Simulation summary

Calculations on Sc4HfCd (P4/mmm) with DFT (r2SCAN) yield a density of states within about 0.2 eV of the Fermi level of 1.391 states/eV per atom, a Drude plasma energy (mean over directions) of 3.117 eV, a Drude plasma energy (in the basal plane) of 3.571 eV, a Drude plasma energy (along c) of 1.909 eV, a resistivity times mean free path, ρλ (mean over directions) of 13.27 10⁻¹⁶ Ω m² and a resistivity times mean free path, ρλ (in the basal plane) of 10.26 10⁻¹⁶ Ω m².
With MS-B86bl, we obtain for B2 PdCu (No. 221) (at 12 GPa) a density of states within about 0.2 eV of the Fermi level of 0.969 states/eV per atom and a mean Fermi velocity of 3.263 10⁵ m/s.